Computed values

Within r2SCAN+D3(BJ), H12 Li1 Na3 O24 Si8 (space group P1) (remark: doubtful: it includes the strain energy of another functional's geometry) is found to have an excess enthalpy over a mechanical mixture of Fdd2 NaH₃Si₂O₆ and Fdd2 LiH₃Si₂O₆ of 0.399 meV atom⁻¹.